When splitting of CHNH* into CH* + NH* on the mixed cobalt/silicon-terminated CoSi(100) surface is calculated with harmonic transition-state theory on optB88-vdW//rev-vdW-DF2 (remark: the same calculation in rev-vdW-DF2 missed its lab check on barriers), the log10 of the forward rate coefficient in s⁻¹ at 200 °C is -0.6, the log10 of the forward rate coefficient in s⁻¹ at 300 °C is 1.7, the log10 of the forward rate coefficient in s⁻¹ at 400 °C is 3.4 and the lg(k<sub>rev</sub>/s⁻¹) at 300 °C, site-normalised, unit coverages is 1.2.
We ran rev-vdW-DF2 on Zn(C<sub>2</sub>H<sub>5</sub>)* + RhF<sub>6</sub>* → Zn(C<sub>2</sub>H<sub>5</sub>)F* + RhF<sub>5</sub>* on Rh(111) (remark: this method missed its lab check; the saddle is only one stage's, and another may be higher; DFT didn't follow the whole path; the top lies below the separated reactants or products) and found that its activation barrier from reactants adsorbed at infinite separation is -0.32 eV.